First-principles data

| Formula | System | Functional | Remark | Quadrupole coupling C_Q of ¹⁷O [MHz] |
|---|---|---|---|---|
| a-InGaZnO4 (cooling rate 3 K/ps) | O atom (bonded to 2 In, 1 Ga and 1 Zn; 2.76 Å from the defect) at interstitial H (charge +1; as a hydroxyl; nearest metals Zn at 2.3 Å, Ga at 2.4 Å, Zn at 2.4 Å, In at 2.6 Å and Zn at 2.7 Å) | LAK on r2SCAN geometries | such values missed their lab check; a learned potential made the glass; the sign means little, as η is near 1 | 1.85 |